First-principles data

- Ca4AgAl in P4/mmm, No. 123: r2SCAN meta-GGA mean Ca Bader volume 20.0 Å³, mean Ag Bader volume 54.7 Å³, mean Al Bader volume 51.6 Å³
- AuZn3 in P63/mmc, No. 194: r2SCAN meta-GGA mean Au Bader volume 20.9 Å³, mean Zn Bader volume 12.8 Å³
- Sr2Ag4Ga3Ge in P-4m2, No. 115: r2SCAN meta-GGA mean Sr Bader volume 19.7 Å³, mean Ag Bader volume 23.9 Å³, mean Ga Bader volume 20.4 Å³, mean Ge Bader volume 23.0 Å³
- InHf3N2 in P63/mmc, No. 194: r2SCAN meta-GGA mean In Bader volume 24.8 Å³, mean Hf Bader volume 13.7 Å³, mean N Bader volume 12.0 Å³
- Ba2In6Sn3 in P-62m, No. 189: r2SCAN meta-GGA mean Ba Bader volume 30.7 Å³, mean In Bader volume 29.5 Å³, mean Sn Bader volume 36.4 Å³
- C14H10ClNO6 in P-1, No. 2: r2SCAN+rVV10 mean C Bader volume 9.0 Å³, mean H Bader volume 4.5 Å³, mean O Bader volume 16.3 Å³, mean N Bader volume 14.5 Å³, mean Cl Bader volume 29.4 Å³
- RbUH2Br8 in P-1, No. 2: r2SCAN+rVV10 mean Rb Bader volume 29.7 Å³, mean U Bader volume 18.5 Å³, mean H Bader volume 5.5 Å³, mean Br Bader volume 39.2 Å³
- Zr3Mn2Cu in P4/mmm, No. 123: r2SCAN meta-GGA mean Zr Bader volume 17.2 Å³, mean Mn Bader volume 20.2 Å³, mean Cu Bader volume 19.1 Å³
- ordered TiGe0.5Si1.5 in C2221, No. 20: r2SCAN meta-GGA mean Ti Bader volume 9.9 Å³, mean Ge Bader volume 17.0 Å³, mean Si Bader volume 16.6 Å³
- Cs3K2AgBi2 in R-3m, No. 166: r2SCAN+rVV10 mean Cs Bader volume 41.6 Å³, mean K Bader volume 25.2 Å³, mean Ag Bader volume 32.4 Å³, mean Bi Bader volume 65.2 Å³
- Ta2FeRu5B2 in P4/mbm, No. 127: r2SCAN meta-GGA mean Ta Bader volume 12.8 Å³, mean Fe Bader volume 10.3 Å³, mean Ru Bader volume 15.3 Å³, mean B Bader volume 7.1 Å³
- TlTcH2Cl8 in C2/m, No. 12: r2SCAN+rVV10 mean Tl Bader volume 23.9 Å³, mean Tc Bader volume 12.2 Å³, mean H Bader volume 3.2 Å³, mean Cl Bader volume 29.5 Å³
- Sc2Mo in C2/m: r2SCAN meta-GGA mean Sc Bader volume 16.9 Å³, mean Mo Bader volume 29.6 Å³
- KEuGeSe4 in P21/m: r2SCAN+rVV10 mean K Bader volume 21.5 Å³, mean Eu Bader volume 19.6 Å³, mean Ge Bader volume 14.9 Å³, mean Se Bader volume 35.2 Å³
- C2H8FN4O4P in Cc, No. 9: r2SCAN+rVV10 mean C Bader volume 4.1 Å³, mean H Bader volume 2.5 Å³, mean P Bader volume 2.9 Å³, mean O Bader volume 17.5 Å³, mean N Bader volume 15.5 Å³, mean F Bader volume 15.4 Å³
- MgAu3Al2 in P4/mmm, No. 123: r2SCAN meta-GGA mean Mg Bader volume 5.7 Å³, mean Au Bader volume 26.5 Å³, mean Al Bader volume 7.1 Å³